Calculated properties

orthorhombic SrCaGe(001)/tetragonal lanthanum oxytelluride (101) junction | r2SCAN+rVV10 | work of separation per unit area 0.76 J m⁻² | minimum distance across the interface d_min 2.47 Å | interface dipole Δ 1.31 eV
cubic SrN2O6(100)/rhombohedral zinc metatitanate (10-14) junction | r2SCAN+rVV10 | work of separation per unit area 0.55 J m⁻² | minimum distance across the interface d_min 2.09 Å | interface dipole Δ 0.18 eV
Au(001) on WB(110) (α-MoB structure) | r2SCAN+rVV10 | interface separation energy 2.54 J m⁻² | Wad (capped at 2γ_metal) 2.54 J m⁻² | contact angle (CA) 35 degrees | interlayer distance at the interface 1.88 Å
cubic ScNi2(111)/rhombohedral Sr3P2O8(0001) junction | r2SCAN+rVV10 (remark: this method failed a lab check: work of separation) | work of separation per unit area 1.08 J m⁻²
cubic lanthanum hexaboride (111)/monoclinic InGa3N4(010) [wurtzite (11-20)] junction | r2SCAN+rVV10 (remark: this method failed a lab check: work of separation) | work of separation per unit area 1.68 J m⁻²
Fd-3m LiZn(100) on Fm-3m PbS(100) | r2SCAN+rVV10 (remark: this method failed a lab check: work of separation) | work of separation per unit area 0.98 J m⁻²
cubic silver(111)/cubic TiRu(111) junction | r2SCAN+rVV10 | work of separation per unit area 2.85 J m⁻² | minimum distance across the interface d_min 2.58 Å | ΔΦ (Ag relative to TiRu) 0.22 eV
orthorhombic Bi2TeO5(100)/tetragonal tin monoxide (001) junction | r2SCAN+rVV10 | work of separation per unit area 0.28 J m⁻² | minimum distance across the interface d_min 3.31 Å | interface dipole Δ -0.55 eV